Simulation summary

1. ScPSe2S2 (space group P-1): r2SCAN+rVV10 electron mass within layers 0.76 m_e, electron density of states mass 1.8 m_e, effective density of conduction states at 300 K 6.2e+19 per cm³, distance to the next conduction band 0.60 eV, hole mass 2.1 m_e, hole mass within layers 1.9 m_e
2. SrScPt2Ga4 (space group Amm2): r2SCAN states at Fermi level with spin-orbit coupling 0.49 per eV per atom
3. La4N2BrCl (space group P-6m2): r2SCAN field gradient Vzz (N) 0.22 ×10²¹ V/m², field gradient's asymmetry (N) 0.00, quadrupole coupling size (N) 0.109 MHz, highest NQR line (N) 0.082 MHz, field gradient Vzz (Br) 9.05 ×10²¹ V/m², field gradient's asymmetry (Br) 0.00
4. C6H6O6U (space group Pnnm): r2SCAN+rVV10 formation energy -1.0 eV/atom
5. CuCa2O2I2 (space group I4/mmm): r2SCAN+rVV10 sizes of spin moments (with spin-orbit coupling, Cu) 0.50 μB
6. RuY2B10 (space group Pbam): r2SCAN interband ε2 (0.5 eV) 3.7, interband ε2 (0.75 eV) 4.9, interband ε2 (1 eV) 7.4, interband ε2 (1.25 eV) 15, interband ε2 (1.5 eV) 15, interband ε2 (2 eV) 10
7. CsOsNbO6 (space group Imma): r2SCAN site moments (Os) 0.84 μB
8. Ba2FeUO6 (space group Fm-3m): r2SCAN+U highest NQR line (O) 0.435 MHz
9. AuAg2Mg (space group F-43m): r2SCAN volume 17 Å³/atom
10. La2CoAgC (space group P4/mmm): r2SCAN resistivity times mean free path along worst axis 28.7 ×10⁻¹⁶ Ω m²
11. FeCoBrCl4 (space group C2/m): r2SCAN+U+rVV10 electron mass (along b) 9.8 m_e
12. SnNi6Co (space group P-6m2): r2SCAN site moments (Co) 2.17 μB